Computed values

ordered Si0.25Ge0.75O2 (space group C2); r2SCAN; average volume per atom 14.5 Å³/atom
Ba2SrPbHf4O12 (space group I4/mmm), -2.4% uniaxial strain along [100]; r2SCAN; length of lattice vector c 16.61 Å; volumetric mass density 8.743 g/cm³; nearest-neighbor distance averaged over all atoms 2.218 Å; shortest Ba nearest-neighbour distance 2.856 Å; maximum first-shell bond length around barium 2.953 Å; mean transverse strain ε_trans 0.655 %